Simulation summary

When TaIr3(100) (Pm-3m) grown on PtP2(100) (Pa-3) is calculated with r2SCAN+rVV10, the shortest distance across is 2.23 Å and the interface dipole is -0.399 eV.
When LaSn3(111) (Pm-3m) grown on InSe(0001) (R3m) is calculated with r2SCAN+rVV10, the shortest distance across is 3.22 Å and the interface dipole is -0.540 eV.
When V3Sn(111) (Pm-3n) grown on CdS(10-10) (P63mc), fit 2 is calculated with r2SCAN+rVV10, the shortest distance across is 2.27 Å and the interface dipole is -0.613 eV.
We ran r2SCAN+rVV10 on LaSn3(100) (Pm-3m) grown on SrO(100) (Fm-3m) and found that its shortest distance across is 2.39 Å and its interface dipole is 2.29 eV.
When Sr(10-10) (P63/mmc) grown on Sr3SiO(010) (Pnma) is calculated with r2SCAN+rVV10, the shortest distance across is 2.31 Å and the interface dipole is 0.657 eV.
We ran r2SCAN+rVV10 on Sn(101) (I41/amd) grown on HfSiO4(100) (I41/amd) and found that its shortest distance across is 2.27 Å and its interface dipole is -0.350 eV.
We ran r2SCAN+rVV10 on Pt(111) (Fm-3m) grown on In2S3(001) (I41/amd), fit 2 and found that its shortest distance across is 2.31 Å and its interface dipole is 0.920 eV.
When TaB2(0001) (P6/mmm) grown on Ag2ZnSiS4(010) (Pc), fit 2 is calculated with r2SCAN+rVV10, the shortest distance across is 2.45 Å and the interface dipole is -0.00804 eV.
When Na(100) (Im-3m) grown on Rb2CaH4(001) (I4/mmm) is calculated with r2SCAN+rVV10, the shortest distance across is 2.27 Å and the interface dipole is 1.54 eV.
We ran r2SCAN+rVV10 on Hf(10-11) (P63/mmc) grown on AlAs(110) (F-43m) and found that its shortest distance across is 2.71 Å and its interface dipole is -0.324 eV.
We ran r2SCAN+rVV10 on Pnma InSbS3(001) on F-43m AlP(100) and found that its shortest distance across is 2.10 Å and its interface dipole is -0.475 eV.
When Fm-3m Ag(110) on P-3m1 Li2CeP2(0001) is calculated with r2SCAN+rVV10, the shortest distance across is 2.44 Å and the interface dipole is 1.24 eV.
When KLuS2(10-14) (R-3m) grown on Si(100) (Fd-3m), fit 3 is calculated with r2SCAN+rVV10, the shortest distance across is 2.24 Å and the interface dipole is -1.35 eV.
We ran r2SCAN+rVV10 on ScRh3(100) (Pm-3m) grown on CuScO2(11-20) (P63/mmc) and found that its shortest distance across is 2.09 Å and its interface dipole is 1.49 eV.
We ran r2SCAN+rVV10 on Tc(10-10) (P63/mmc) grown on BiPO4(0001) (P3121) and found that its shortest distance across is 2.03 Å and its interface dipole is -0.0369 eV.
We ran r2SCAN+rVV10 on Ge2ON2(100) (Cmc21) grown on InF3(01-12) (R-3c) and found that its shortest distance across is 1.79 Å and its interface dipole is 0.906 eV.